rev-vdW-DF2//r2SCAN+rVV10 gives the reaction Al* + pyridine(g) → Al(py)* (py = pyridine) at a top Al atom (originally bonded to 2 O and 2 F) on amorphous Al2O3 surface with an F coverage of 7.2 nm⁻² (cell area 1.11 nm²) (remark: not checked against measurements; one patch of a glass that a learned potential made; the surface is metastable, as it has a lower form) a reaction energy of the ligand uptake step of -1.79 eV. ωB97M-V//r2SCAN+rVV10 predicts that the reaction Al(CH3)* + F* + Al(CH3)3(g) → Al(CH3)2* + AlF(CH3)2(g) at a top Al atom (originally bonded to 5 F) on AlF3 (amorphous) (cell area 1.39 nm²) (remark: not checked against measurements; a state may be metastable; one site of one small amorphous model) has a reaction energy of the ligand uptake step of 0.86 eV. HSE06-D3(BJ)//r2SCAN+rVV10 predicts that the reaction Hf* + Cl* + HCOOH(g) → Hf(HCOO)* + HCl(g) at a top Hf atom (originally bonded to 4 O and 3 Cl) on Cl-terminated (-111) surface of monoclinic HfO2 with 9.2 Cl atoms per nm² (cell area 1.31 nm²) (remark: not checked against measurements; a state may be metastable; includes the strain of a crowded layer; may include a rearrangement of the surface) has a reaction energy of the ligand uptake step of -0.49 eV.